At the r2SCAN+rVV10 level, C12H10Br6CuN2O2 (P21/c) shows a V<sub>zz</sub> at the N nucleus of -4.66 ×10²¹ V/m², a N quadrupolar asymmetry parameter η<sub>Q</sub> of 0.26, a modulus of the nitrogen nuclear quadrupole coupling e²Qq/h of 2.30 MHz, a highest pure quadrupole resonance frequency of nitrogen of 1.88 MHz, a V<sub>zz</sub> at the Cu nucleus of 4.73 ×10²¹ V/m² and a Cu quadrupolar asymmetry parameter η<sub>Q</sub> of 0.58. At the r2SCAN level, Y4Ni2GaGe4 (C2/m) shows a V<sub>zz</sub> at the Ni nucleus of -2.48 ×10²¹ V/m², a Ni quadrupolar asymmetry parameter η<sub>Q</sub> of 0.59, a modulus of the nickel nuclear quadrupole coupling e²Qq/h of 9.72 MHz, a highest pure quadrupole resonance frequency of nickel of 5.13 MHz, a V<sub>zz</sub> at the Ga nucleus of -6.12 ×10²¹ V/m² and a Ga quadrupolar asymmetry parameter η<sub>Q</sub> of 0.48. According to r2SCAN, Ru<sub>3</sub>Rh (Pmm2) has a V<sub>zz</sub> at the Rh nucleus of 0.84 ×10²¹ V/m² and a Rh quadrupolar asymmetry parameter η<sub>Q</sub> of 0.21. At the r2SCAN+rVV10 level, RbSnSb (R3m) shows a V<sub>zz</sub> at the Rb nucleus of -3.58 ×10²¹ V/m², a Rb quadrupolar asymmetry parameter η<sub>Q</sub> of 0.00, a modulus of the rubidium nuclear quadrupole coupling e²Qq/h of 11.5 MHz, a highest pure quadrupole resonance frequency of rubidium of 5.77 MHz, a V<sub>zz</sub> at the Sn nucleus of -15.5 ×10²¹ V/m² and a Sn quadrupolar asymmetry parameter η<sub>Q</sub> of 0.00. According to r2SCAN, Ca<sub>2</sub>ScPd<sub>9</sub> (P4/mmm) has a V<sub>zz</sub> at the Ca nucleus of -0.03 ×10²¹ V/m², a V<sub>zz</sub> at the Sc nucleus of -0.17 ×10²¹ V/m², a Sc quadrupolar asymmetry parameter η<sub>Q</sub> of 0.00, a modulus of the scandium nuclear quadrupole coupling e²Qq/h of 0.880 MHz and a highest pure quadrupole resonance frequency of scandium of 0.189 MHz. According to r2SCAN+rVV10, C20H14ClNO2 (P-1) has a V<sub>zz</sub> at the N nucleus of -7.55 ×10²¹ V/m², a N quadrupolar asymmetry parameter η<sub>Q</sub> of 0.11, a modulus of the nitrogen nuclear quadrupole coupling e²Qq/h of 3.73 MHz, a highest pure quadrupole resonance frequency of nitrogen of 2.90 MHz, a V<sub>zz</sub> at the Cl nucleus of 35.0 ×10²¹ V/m² and a Cl quadrupolar asymmetry parameter η<sub>Q</sub> of 0.10. According to r2SCAN, Ni<sub>9</sub>Ge<sub>4</sub>B<sub>2</sub> (I-42m) has a V<sub>zz</sub> at the Ge nucleus of 11.7 ×10²¹ V/m², a Ge quadrupolar asymmetry parameter η<sub>Q</sub> of 0.01, a modulus of the germanium nuclear quadrupole coupling e²Qq/h of 55.5 MHz, a highest pure quadrupole resonance frequency of germanium of 9.25 MHz, a V<sub>zz</sub> at the B nucleus of 0.76 ×10²¹ V/m² and a B quadrupolar asymmetry parameter η<sub>Q</sub> of 0.15. According to r2SCAN+rVV10, KTlAgI<sub>3</sub> (P2<sub>1</sub>/m) has a V<sub>zz</sub> at the K nucleus of -0.47 ×10²¹ V/m², a K quadrupolar asymmetry parameter η<sub>Q</sub> of 0.71, a modulus of the potassium nuclear quadrupole coupling e²Qq/h of 0.683 MHz, a highest pure quadrupole resonance frequency of potassium of 0.369 MHz, a V<sub>zz</sub> at the Tl nucleus of 8.06 ×10²¹ V/m² and a Tl quadrupolar asymmetry parameter η<sub>Q</sub> of 0.26. According to r2SCAN, Ni<sub>2</sub>ZnGa<sub>2</sub> (P-3m1) has a V<sub>zz</sub> at the Zn nucleus of 7.94 ×10²¹ V/m², a Zn quadrupolar asymmetry parameter η<sub>Q</sub> of 0.00, a modulus of the zinc nuclear quadrupole coupling e²Qq/h of 23.4 MHz, a highest pure quadrupole resonance frequency of zinc of 7.02 MHz, a V<sub>zz</sub> at the Ga nucleus of -8.49 ×10²¹ V/m² and a Ga quadrupolar asymmetry parameter η<sub>Q</sub> of 0.00. According to r2SCAN, CaCrAl<sub>11</sub> (C2/m) has a V<sub>zz</sub> at the Ca nucleus of -1.23 ×10²¹ V/m², a Ca quadrupolar asymmetry parameter η<sub>Q</sub> of 0.38, a modulus of the calcium nuclear quadrupole coupling e²Qq/h of 1.21 MHz, a highest pure quadrupole resonance frequency of calcium of 0.255 MHz, a V<sub>zz</sub> at the Cr nucleus of 1.27 ×10²¹ V/m² and a Cr quadrupolar asymmetry parameter η<sub>Q</sub> of 0.37. According to r2SCAN, Sc<sub>5</sub>MgAu<sub>6</sub> (Immm) has a V<sub>zz</sub> at the Mg nucleus of -0.29 ×10²¹ V/m², a Mg quadrupolar asymmetry parameter η<sub>Q</sub> of 0.42, a modulus of the magnesium nuclear quadrupole coupling e²Qq/h of 1.41 MHz and a highest pure quadrupole resonance frequency of magnesium of 0.411 MHz. According to r2SCAN, Nb<sub>3</sub>Ni (Cmmm) has a V<sub>zz</sub> at the Ni nucleus of -1.83 ×10²¹ V/m², a Ni quadrupolar asymmetry parameter η<sub>Q</sub> of 0.86, a modulus of the nickel nuclear quadrupole coupling e²Qq/h of 7.16 MHz and a highest pure quadrupole resonance frequency of nickel of 4.00 MHz.